DFT results

Within MACE-MPA-0 (machine-learned potential), ScAu<sub>2</sub>O<sub>4</sub> (I4<sub>1</sub>/a, No. 88) is found to have a modulus of rigidity (Hill average) of 41.32 GPa, a Hill-averaged Young's modulus of 112.4 GPa, a c<sub>11</sub> of 220.4 GPa, a c<sub>12</sub> of 114.3 GPa, a c<sub>13</sub> of 89.10 GPa and a c<sub>33</sub> of 192.6 GPa.